DFT results

formula; space group; case; method; result
ordered Ba0.75Ca0.25Se; P4/mmm, #123; -; r2SCAN meta-GGA; "lowest optical phonon frequency at Γ (imaginary shown as negative) 40.11 cm-1; relative permittivity ε_r (electronic contribution, averaged over directions) 4.847; orientationally averaged refractive index in the long-wavelength limit 2.202; birefringence n_∥ − n_⊥ relative to the optic axis 0.002"
Ti5VNiPd; Pmm2, #25; +1.5% biaxial strain in the (100) plane; PET-OMat-S (machine-learned potential); lowest optical phonon frequency at Γ (imaginary shown as negative) 129.8 cm-1
Na2SnGeCl6; R3, #146; -; r2SCAN meta-GGA; "lowest optical phonon frequency at Γ (imaginary shown as negative) 41.92 cm-1; relative permittivity ε_r (electronic contribution, averaged over directions) 2.820; orientationally averaged refractive index in the long-wavelength limit 1.679; birefringence n_∥ − n_⊥ relative to the optic axis -0.022"
CoBiS4; C2/m; -; r²SCAN+rVV10; lowest optical phonon frequency at Γ (imaginary shown as negative) 95.83 cm-1